Computed values

At the an index that was given by hand level, CuMgInTe3 [C222_1, #20] (gap: HSE06, wavelength: 248, period: 100, width: 30, height: 150) (remark: with an index that was given by hand) shows a wire-grid polarizer extinction ratio at 248 nm of 43.3 dB, a pass-axis transmittance of the wire grid at 248 nm of 41 %, a thin-film refractive index (n) at λ = 248 nm of 2.83 and a film k at 248 nm of 1.41.

According to Meep, on r²SCAN, Ba5Pt2Au2 [Cmce, #64] has a wire-grid polarizer extinction ratio at 248 nm of 18.7 dB and a pass-axis transmittance of the wire grid at 248 nm of 42 %.